Calculated properties

When a defect pair of cadmium incorporated on the gallium sublattice and silicon incorporated on the gallium sublattice in GaN (minimum-energy configuration at every charge state) is calculated with r2SCAN (remark: not checked against measurements), the minimum principal component of the elastic dipole tensor for q = 0 (positive = expansive) is 2.6 eV, the P2 (q = 0), elastic dipole tensor eigenvalue with P1 ≤ P2 ≤ P3 (positive for expansion) is 3.0 eV and the maximum eigenvalue of the elastic dipole tensor Pij for q = 0 (positive = expansive) is 5.1 eV. We ran r2SCAN on a defect pair of yttrium incorporated on the aluminum sublattice and zinc incorporated on the aluminum sublattice in alpha-Al2O3 (minimum-energy configuration at every charge state) (remark: the supercell may bias an open shell's anisotropy; not checked against measurements) and found that its lowest of the three principal elastic dipole components, charge +1, Fermi level pinned to the VBM (positive = lattice dilation) is 24.7 eV, its intermediate principal double-force moment of the defect (elastic dipole, positive = expansive), charge +1, Fermi level at the top of the valence band is 27.7 eV and its most positive principal value of the elastic dipole tensor for charge state +1, Fermi level pinned at the VBM (positive for an expansive defect) is 30.4 eV. When a defect pair of magnesium incorporated on the gallium sublattice and the gallium self-interstitial in β-Ga2O3 (space group C2/m) (minimum-energy configuration at every charge state) is calculated with HSE06 (remark: not checked against measurements), the lowest of the three principal elastic dipole components, charge +2, Fermi level pinned to the VBM (positive = lattice dilation) is 5.0 eV, the intermediate principal double-force moment of the defect (elastic dipole, positive = expansive), charge +2, Fermi level at the top of the valence band is 12.1 eV and the most positive principal value of the elastic dipole tensor for charge state +2, Fermi level pinned at the VBM (positive for an expansive defect) is 21.3 eV. We ran HSE06 on a defect pair of beryllium incorporated on the aluminum sublattice and a nitrogen vacancy defect in AlN (minimum-energy configuration at every charge state) (remark: not checked against measurements) and found that its lowest of the three principal elastic dipole components, charge +1, Fermi level pinned to the VBM (positive = lattice dilation) is -6.7 eV, its intermediate principal double-force moment of the defect (elastic dipole, positive = expansive), charge +1, Fermi level at the top of the valence band is -2.0 eV and its most positive principal value of the elastic dipole tensor for charge state +1, Fermi level pinned at the VBM (positive for an expansive defect) is 3.4 eV. We ran DD-r2SCAN on a defect pair of carbon incorporated on the silicon sublattice and sodium at an interstitial site in α-quartz SiO2 (space group P3221) (minimum-energy configuration at every charge state) (remark: not checked against measurements) and found that its lowest of the three principal elastic dipole components, charge +1, Fermi level pinned to the VBM (positive = lattice dilation) is -9.4 eV, its intermediate principal double-force moment of the defect (elastic dipole, positive = expansive), charge +1, Fermi level at the top of the valence band is -6.8 eV and its most positive principal value of the elastic dipole tensor for charge state +1, Fermi level pinned at the VBM (positive for an expansive defect) is 0.7 eV. When a defect pair of boron incorporated on the beryllium sublattice and hydrogen at an interstitial site in bromellite (BeO) (minimum-energy configuration at every charge state) is calculated with HSE06 (remark: not checked against measurements), the minimum principal component of the elastic dipole tensor for q = 0 (positive = expansive) is 2.7 eV, the P2 (q = 0), elastic dipole tensor eigenvalue with P1 ≤ P2 ≤ P3 (positive for expansion) is 3.7 eV and the maximum eigenvalue of the elastic dipole tensor Pij for q = 0 (positive = expansive) is 11.6 eV. When a defect pair of aluminum on a lattice site and nitrogen on a lattice site in Ge (minimum-energy configuration at every charge state) is calculated with HSE06, the lowest of the three principal elastic dipole components, charge -2, Fermi level pinned to the VBM (positive = lattice dilation) is -15.1 eV, the intermediate principal double-force moment of the defect (elastic dipole, positive = expansive), charge -2, Fermi level at the top of the valence band is -14.4 eV and the most positive principal value of the elastic dipole tensor for charge state -2, Fermi level pinned at the VBM (positive for an expansive defect) is 4.4 eV. When a defect pair of gallium incorporated on the silicon sublattice and gallium incorporated on the silicon sublattice in 4H-SiC (space group P63mc) (minimum-energy configuration at every charge state) is calculated with r2SCAN (remark: the spin is unsure; not checked against measurements), the minimum principal component of the elastic dipole tensor for q = 0 (positive = expansive) is -0.8 eV, the P2 (q = 0), elastic dipole tensor eigenvalue with P1 ≤ P2 ≤ P3 (positive for expansion) is 17.4 eV and the maximum eigenvalue of the elastic dipole tensor Pij for q = 0 (positive = expansive) is 18.1 eV. When a defect pair of carbon incorporated on the oxygen sublattice and niobium incorporated on the hafnium sublattice in monoclinic HfO2 (space group P21/c) (minimum-energy configuration at every charge state) is calculated with HSE06 (remark: the supercell may bias an open shell's anisotropy; not checked against measurements), the lowest of the three principal elastic dipole components, charge -2, Fermi level pinned to the VBM (positive = lattice dilation) is 2.9 eV, the intermediate principal double-force moment of the defect (elastic dipole, positive = expansive), charge -2, Fermi level at the top of the valence band is 3.6 eV and the most positive principal value of the elastic dipole tensor for charge state -2, Fermi level pinned at the VBM (positive for an expansive defect) is 12.6 eV. We ran DD-r2SCAN on a defect pair of aluminum incorporated on the zirconium sublattice and carbon incorporated on the oxygen sublattice in baddeleyite (ZrO2) (minimum-energy configuration at every charge state) (remark: not checked against measurements) and found that its lowest of the three principal elastic dipole components, charge +3, Fermi level pinned to the VBM (positive = lattice dilation) is -3.4 eV, its intermediate principal double-force moment of the defect (elastic dipole, positive = expansive), charge +3, Fermi level at the top of the valence band is 6.0 eV and its most positive principal value of the elastic dipole tensor for charge state +3, Fermi level pinned at the VBM (positive for an expansive defect) is 10.1 eV. When a defect pair of germanium incorporated on the silicon sublattice and hafnium incorporated on the silicon sublattice in β-Si3N4 (space group P63/m) (minimum-energy configuration at every charge state) is calculated with r2SCAN (remark: the pair may not be bound; not checked against measurements), the minimum principal component of the elastic dipole tensor for q = 0 (positive = expansive) is 19.4 eV, the P2 (q = 0), elastic dipole tensor eigenvalue with P1 ≤ P2 ≤ P3 (positive for expansion) is 26.8 eV and the maximum eigenvalue of the elastic dipole tensor Pij for q = 0 (positive = expansive) is 31.3 eV. When a defect pair of carbon incorporated on the nitrogen sublattice and magnesium incorporated on the boron sublattice in cubic BN (minimum-energy configuration at every charge state) is calculated with DD-r2SCAN (remark: not checked against measurements), the minimum principal component of the elastic dipole tensor for q = 0 (positive = expansive) is 21.0 eV, the P2 (q = 0), elastic dipole tensor eigenvalue with P1 ≤ P2 ≤ P3 (positive for expansion) is 30.9 eV and the maximum eigenvalue of the elastic dipole tensor Pij for q = 0 (positive = expansive) is 30.9 eV. We ran HSE06 on palladium incorporated on the zinc sublattice in ZnO (minimum-energy configuration at every charge state) (remark: not checked against measurements) and found that its lowest of the three principal elastic dipole components, charge +1, Fermi level pinned to the VBM (positive = lattice dilation) is 5.3 eV, its intermediate principal double-force moment of the defect (elastic dipole, positive = expansive), charge +1, Fermi level at the top of the valence band is 6.7 eV and its most positive principal value of the elastic dipole tensor for charge state +1, Fermi level pinned at the VBM (positive for an expansive defect) is 6.7 eV. When Ag on In's site in bixbyite In2O3 (space group Ia-3) (in its lowest form at each charge) is calculated with r2SCAN (remark: not checked against measurements), the minimum principal component of the elastic dipole tensor for q = 0 (positive = expansive) is -3.6 eV, the P2 (q = 0), elastic dipole tensor eigenvalue with P1 ≤ P2 ≤ P3 (positive for expansion) is 2.0 eV and the maximum eigenvalue of the elastic dipole tensor Pij for q = 0 (positive = expansive) is 5.0 eV. We ran DD-r2SCAN on a defect pair of nitrogen incorporated on the oxygen sublattice and yttrium incorporated on the hafnium sublattice in ordered Hf0.5Zr0.5O2 (space group Pc) (atomically ordered alloy, global-minimum geometry for each charge state q) (remark: not checked against measurements) and found that its lowest of the three principal elastic dipole components, charge +2, Fermi level pinned to the VBM (positive = lattice dilation) is 9.5 eV, its intermediate principal double-force moment of the defect (elastic dipole, positive = expansive), charge +2, Fermi level at the top of the valence band is 20.2 eV and its most positive principal value of the elastic dipole tensor for charge state +2, Fermi level pinned at the VBM (positive for an expansive defect) is 21.2 eV. We ran HSE06 on a defect pair of carbon incorporated on the phosphorus sublattice and tin incorporated on the indium sublattice in InP (minimum-energy configuration at every charge state) and found that its minimum principal component of the elastic dipole tensor for q = 0 (positive = expansive) is -10.6 eV, its P2 (q = 0), elastic dipole tensor eigenvalue with P1 ≤ P2 ≤ P3 (positive for expansion) is -10.0 eV and its maximum eigenvalue of the elastic dipole tensor Pij for q = 0 (positive = expansive) is -10.0 eV. When a defect pair of aluminum on a lattice site and nitrogen on a lattice site in cubic diamond (C) (minimum-energy configuration at every charge state) is calculated with r2SCAN, the lowest of the three principal elastic dipole components, charge +1, Fermi level pinned to the VBM (positive = lattice dilation) is 22.4 eV, the intermediate principal double-force moment of the defect (elastic dipole, positive = expansive), charge +1, Fermi level at the top of the valence band is 28.0 eV and the most positive principal value of the elastic dipole tensor for charge state +1, Fermi level pinned at the VBM (positive for an expansive defect) is 30.6 eV. When interstitial He in Nb (space group Im-3m) (in the lowest form on its migration path) is calculated with r2SCAN (remark: the same calculation in PBEsol missed its lab check), the lowest principal value of the force dipole tensor (positive when it dilates the crystal) is 6.8 eV, the median of the three elastic dipole tensor eigenvalues (positive when the crystal tends to expand) is 6.8 eV and the largest principal value of the elastic dipole tensor (positive for lattice expansion) is 8.6 eV. When Ga on Ag's site next to a vacancy of Ag in Ag (space group Fm-3m) (in the lowest form on its migration path) is calculated with r2SCAN (remark: the same calculation in PBEsol missed its lab check), the lowest principal value of the force dipole tensor (positive when it dilates the crystal) is -4.9 eV, the median of the three elastic dipole tensor eigenvalues (positive when the crystal tends to expand) is -4.8 eV and the largest principal value of the elastic dipole tensor (positive for lattice expansion) is -4.2 eV. When Hf on La's site next to Y on La's site in hexagonal La2O3 (space group P-3m1) (in its lowest form at each charge) is calculated with DD-r2SCAN (remark: not checked against measurements), the lowest of the three principal elastic dipole components, charge -1, Fermi level pinned to the VBM (positive = lattice dilation) is -9.2 eV, the intermediate principal double-force moment of the defect (elastic dipole, positive = expansive), charge -1, Fermi level at the top of the valence band is -2.8 eV and the most positive principal value of the elastic dipole tensor for charge state -1, Fermi level pinned at the VBM (positive for an expansive defect) is 0.3 eV. When interstitial P in cubic BAs (space group F-43m) (in the lowest form on its migration path) is calculated with PBEsol (remark: a rival form or path lies close; not checked against measurements), the lowest of the three principal elastic dipole components, charge +1, Fermi level pinned to the VBM (positive = lattice dilation) is 16.3 eV, the intermediate principal double-force moment of the defect (elastic dipole, positive = expansive), charge +1, Fermi level at the top of the valence band is 17.3 eV and the most positive principal value of the elastic dipole tensor for charge state +1, Fermi level pinned at the VBM (positive for an expansive defect) is 35.1 eV. When a defect pair of carbon incorporated on the nitrogen sublattice and phosphorus incorporated on the silicon sublattice in sinoite (Si2N2O) (minimum-energy configuration at every charge state) is calculated with r2SCAN (remark: the pair may not be bound; not checked against measurements), the lowest of the three principal elastic dipole components, charge -2, Fermi level pinned to the VBM (positive = lattice dilation) is 6.4 eV, the intermediate principal double-force moment of the defect (elastic dipole, positive = expansive), charge -2, Fermi level at the top of the valence band is 12.5 eV and the most positive principal value of the elastic dipole tensor for charge state -2, Fermi level pinned at the VBM (positive for an expansive defect) is 21.5 eV. We ran HSE06 on Al on Si's site next to Zn on Si's site in diamond cubic Si (space group Fd-3m) (in its lowest form at each charge) and found that its minimum principal component of the elastic dipole tensor for q = 0 (positive = expansive) is -1.5 eV, its P2 (q = 0), elastic dipole tensor eigenvalue with P1 ≤ P2 ≤ P3 (positive for expansion) is 6.2 eV and its maximum eigenvalue of the elastic dipole tensor Pij for q = 0 (positive = expansive) is 12.7 eV. We ran r2SCAN on a defect pair of aluminum incorporated on the silicon sublattice and hydrogen at an interstitial site in zircon (ZrSiO4) (minimum-energy configuration at every charge state) (remark: the pair may not be bound; not checked against measurements) and found that its lowest of the three principal elastic dipole components, charge -2, Fermi level pinned to the VBM (positive = lattice dilation) is 6.4 eV, its intermediate principal double-force moment of the defect (elastic dipole, positive = expansive), charge -2, Fermi level at the top of the valence band is 10.2 eV and its most positive principal value of the elastic dipole tensor for charge state -2, Fermi level pinned at the VBM (positive for an expansive defect) is 26.8 eV.